DFT results

compound	method	remark	Gibbs free energy change of the reaction at 298 K and 1 bar [kJ mol⁻¹]	Gibbs free energy change of the reaction at 500 K and 1 bar [kJ mol⁻¹]	Gibbs free energy change of the reaction at 700 K and 1 bar [kJ mol⁻¹]
gas-phase reaction Pt(CO)3(PH3) → Pt(CO)2(PH3) + CO	ωB97M-V//PBE0-D3(BJ)	not checked against measurements	8	-26	-59